Simulation summary

compound; space group; case; measured; method; result
tetragonal Ag3SbSe4; I-42m; -; -; hybrid DFT (HSE06); "calculated minimum direct band gap 0.51 eV; calculated band-gap energy (incl. SOC) 0.42 eV"
tetragonal GaFe9; P4/m; (100) face; -; DFT (r2SCAN); specific surface energy 2.28 J/m2
orthorhombic V3GdO6; P2_12_12_1; He_i; -; DFT (r2SCAN); "binding energy (BE) of one additional He atom -0.38 eV; relaxation volume of one He interstitial 1.2 Å3; ΔM_tot of the cell on adding one He atom 0.00 Bohr magnetons"
monoclinic TiAl2AgLiSi3O12; P2_1; -; -; hybrid DFT (HSE06); calculated minimum direct band gap 5.36 eV
orthorhombic FeBiCl4; Pban; -; -; DFT (r2SCAN); bulk modulus 6 GPa
Ti3N; R-3c; interstitial H; -; DFT (r2SCAN); "binding energy (BE) of one additional H atom 0.75 eV; relaxation volume of one H interstitial 0.7 Å3; ΔM_tot of the cell on adding one H atom 0.00 Bohr magnetons"
NaNbO3; Fddd; -; NaNbO3 (Pbcm): band gap 3.4 eV (approximate typical value); hybrid DFT (HSE06); calculated energy band gap 5.15 eV
monoclinic MoTi15CuY15O56; C2; -; -; DFT (r2SCAN); formation energy -3.52 eV per atom